{"compound": "SiO2 (amorphous, Si-CH3 coverage 4.1 nm⁻²)", "system": "etch step (*O)3Si(CH3) + HF(g) + H2O(g) → (*O)3SiF + CH4(g) + H2O(g) (HF replacing CH3, with H2O as the proton's relay), initial d(Si-O) = 1.61, 1.64, 1.66 Å and d(Si-C) = 1.84 Å at the reacting Si, 1.84 Å bond broken, cell area 1.45 nm²", "method": "r2SCAN+rVV10", "remark": "may include the release of crowding strain; one patch of a glass that a learned potential made; one site of one small amorphous model", "computed thin-slab E_gap incl. surface states after reaction and desorption of any volatile product [eV]": 6.00}
{"compound": "silicon (100) surface in the 2×1 reconstruction with one hydrogen atom at each end of every dimer", "system": "etch step (*O)(*Si)(*SiH)SiH + H(g) → (*O)(*SiH)SiH2 + *Si• (H• breaking the Si-Si back bond; O inserted in one of its back bonds), cell area 1.18 nm²", "method": "HSE06-D3(BJ)//r2SCAN+rVV10", "remark": "its k-points omit Γ, so the gap may be too wide", "computed electronic band gap of the thin slab prior to the step, with surface states included [eV]": 2.29, "highest occupied level of the slab relative to the vacuum level before reaction [eV]": -5.60, "energy of the lowest unoccupied state of the initial slab, referenced to vacuum [eV]": -3.31, "computed thin-slab E_gap incl. surface states after reaction and desorption of any volatile product [eV]": 1.34, "slab HOMO energy vs. vacuum after reaction, with any gas-phase product removed [eV]": -4.99, "slab LUMO energy vs. vacuum after reaction, with any gas-phase product removed [eV]": -3.66}
{"compound": "a-Si3N4 surface model with 4.3 NH2 sites and 4.3 NH sites per nm²", "system": "etch step (*N)2SiF2 + HF(g) + HF(g) → (*N)SiF3 + *NH + HF(g) (HF breaking the Si-N back bond, with a second HF as the proton's relay; once the site has reacted with 1 HF), Si site with initial bond lengths Si-F 1.59, 1.61 Å and Si-N 1.73, 1.75 Å, breaking the 1.73 Å bond, 1.16 nm² cell", "method": "HSE06-D3(BJ)//r2SCAN+rVV10", "remark": "one patch of a glass that a learned potential made; one site of one small amorphous model; the surface is metastable, as it has a lower form", "computed electronic band gap of the thin slab prior to the step, with surface states included [eV]": 4.71, "highest occupied level of the slab relative to the vacuum level before reaction [eV]": -5.53, "energy of the lowest unoccupied state of the initial slab, referenced to vacuum [eV]": -0.82}